DFT results

IrMo₂Rh (P4/mmm, no. 123); BEEF-vdW; E_f -0.24 eV per atom
Cu₃KSSe (P3m1, no. 156); r2SCAN+SOC; E_f -0.55 eV per atom
Ag₂GaSSe₃Tl (P1, no. 1); HSE06; E_f -0.43 eV per atom
HfTiMoPd (P4mm); PBEsol; E_f -0.44 eV per atom
AlO₃Pb (P-31m, no. 162); MS-B86bl; E_f -1.76 eV per atom
BaBi₂Ca₂OSr (I4mm, no. 107); BLYP; E_f -1.65 eV per atom
Al₃CNi₈ (P422, no. 89); PBEsol; E_f -0.04 eV per atom
AuMgPdTi (F-43m, no. 216); TM; E_f -0.47 eV per atom
BeCd₂S₂Se₂Zn (Pm, no. 6); PBEsol; E_f -0.70 eV per atom
Hf₃SeTe₂ (R32, no. 155); HSE06; E_f -0.96 eV per atom
RbKCdO2 (I4mm); revTPSS (remark: doubtful: it includes the strain energy of another functional's geometry); E_f -1.03 eV per atom
CuGaNi₂ (I-4m2, no. 119); HSE06 (remark: doubtful: it includes the strain energy of another functional's geometry); E_f -0.19 eV per atom
Al₂CS (I-42d, no. 122); OFR2; E_f -0.67 eV per atom
Pb₃Se₂Te₂Zn (R3m, no. 160); PBEsol; E_f -0.37 eV per atom
C₂MoTa₂V (Pm, no. 6); r2SCAN+SOC; E_f -0.55 eV per atom
Al₄Cu₂Rh (Cmmm, no. 65); rSCAN (remark: doubtful: it includes the strain energy of another functional's geometry); E_f -0.53 eV per atom
Al₄Cu₂Ir (Cmmm, no. 65); HSE06 (remark: doubtful: it includes the strain energy of another functional's geometry); E_f -0.56 eV per atom
Fe₇Mn (Fm-3m, no. 225); r2SCAN+rVV10; E_f 0.12 eV per atom
AlCo₃Ti₂ (P4/mmm, no. 123); AM05; E_f -0.49 eV per atom
CuPdZn₂ (P4/mmm, no. 123); AM05; E_f -0.33 eV per atom
Hf₂SbW (P4/mmm, no. 123); PET-OMat-S (machine-learned potential); E_f -0.17 eV per atom
AlAs₄B₂Ga (Amm2, no. 38); PBEsol; E_f 0.00 eV per atom
C₅Si₃ (Amm2, no. 38); WC (remark: doubtful: it includes the strain energy of another functional's geometry); E_f 0.77 eV per atom
ScZn₆Zr (P-6m2, no. 187); r2SCAN; E_f -0.33 eV per atom
CdMg₂P₂ (P3m1, no. 156); PET-OMAD-S (machine-learned potential); E_f -0.45 eV per atom
AlGa₂N₃ (P31m, no. 157); PET-OMat-S (machine-learned potential); E_f -0.83 eV per atom
Heusler Co₂FeSn (Fm-3m, no. 225); RPA@PBEsol (remark: doubtful: it includes the strain energy of another functional's geometry); E_f -0.08 eV per atom
BeTe₃Zn₂ (Imm2, no. 44); PBEsol; E_f -0.38 eV per atom
ZrRh2Au (P4/mmm); PET-OMat-S (machine-learned potential); E_f -0.69 eV per atom
GeMg₄Rh₂Sn (P-6m2, no. 187); OFR2; E_f -0.43 eV per atom
AlV (Cmmm, no. 65); r2SCAN; E_f -0.29 eV per atom
Cu₂NiS₄Si (I-42m, no. 121); PBEsol (remark: not the ground state); E_f -0.46 eV per atom